{"compound": "monoclinic HfO2", "space_group": "P21/c", "system": "interstitial B, net spin 0 μB at charge +1 and 1 μB at charge 0", "method": "DD-r2SCAN + one-dimensional multiphonon theory with HSE06 coupling", "remark": "one charge is never the lowest (negative U); from an extrapolated curve; near or past the s-wave limit, so it only shows fast capture; such values missed their lab check badly, and real capture can be far faster", "direct multiphonon electron capture cross-section at 300 K, charge state +1 [cm²]": 1.3e-12}
{"compound": "beta-silicon nitride", "system": "N vacancy defect paired with a Si-on-N antisite defect (v_N–Si_N), first N site 3-coordinate by Si, mean 1.74 Å, second N site 3-coordinate by Si, mean 1.74 Å, spin-only moments 0 μB (charge 0) and 1 μB (charge -1), charge 0 in a higher-lying local minimum", "method": "HSE06 + one-dimensional multiphonon theory", "remark": "one charge is never the lowest (negative U); from an extrapolated curve; other routes probably dominate; such values missed their lab check badly, and real capture can be far faster", "σ_p(T = 300 K) for direct multiphonon capture of a hole at a defect of charge -1 [cm²]": 6.3e-24, "σ_p(T = 150 K) for direct multiphonon capture of a hole at a defect of charge -1 [cm²]": 2.7e-24, "σ_p(T = 450 K) for direct multiphonon capture of a hole at a defect of charge -1 [cm²]": 2.5e-23, "nonradiative hole capture coefficient at 300 K, direct multiphonon emission, for a centre initially in charge state -1 [cm³/s]": 7.3e-17, "E_a(σ_p) near 300 K, q = -1 before capture [eV]": 0.06}
{"compound": "wurtzite GaN", "space_group": "P63mc", "system": "Pt on Ga's site, net spin 1 μB at charge +2 and 2 μB at charge +1", "method": "DD-r2SCAN + one-dimensional multiphonon theory with HSE06 coupling", "remark": "such values missed their lab check badly, and real capture can be far faster", "σ_p(T = 300 K) for direct multiphonon capture of a hole at a defect of charge +1 [cm²]": 1.6e-16}